DFT results

When ZrVO4 (space group P2/c, monoclinic) (bands: r2scan) is calculated with r2SCAN, the bandwidth W of the frontier d states is 1.51 eV, the maximum hopping amplitude t_max of the frontier d bands is 0.154 eV and the on-site energy spread within the frontier d manifold is 0.76 eV. We ran r2SCAN on VOF2 (space group Cc, monoclinic) (bands: r2scan) and found that its bandwidth W of the frontier d states is 0.90 eV, its maximum hopping amplitude t_max of the frontier d bands is 0.110 eV and its on-site energy spread within the frontier d manifold is 0.00 eV. When KCrF6 (space group R-3) (bands: r2scan) is calculated with r2SCAN, the bandwidth W of the frontier d states is 0.25 eV, the maximum hopping amplitude t_max of the frontier d bands is 0.034 eV and the on-site energy spread within the frontier d manifold is 0.03 eV. When CrTiO4 (space group I4_1md, tetragonal) (bands: r2scan) is calculated with r2SCAN, the bandwidth W of the frontier d states is 1.38 eV, the maximum hopping amplitude t_max of the frontier d bands is 0.213 eV and the on-site energy spread within the frontier d manifold is 0.36 eV.